DFT results

Within MACE-MPA-0+D3(BJ) (machine-learned potential), tellurium on the bromine site in Br1 K1 (Pm3̄m) (1 out of 16) is found to have an energy of substitution of 3.52 eV.